zinc-blende gallium monoarsenide(110) surface (F$\bar{4}$3m, cubic), 16.0 Å film
functional: AM05
VBM depth below vacuum: 4.78 eV
experimental value: ionisation energy 5.47 eV ((110) face, 300 K, photoelectric threshold)

orthorhombic sodium bismuth disulfide(100) surface (Fdd2, orthorhombic), 10.2 Å film
functional: HSE06@PBE
VBM depth below vacuum: 5.35 eV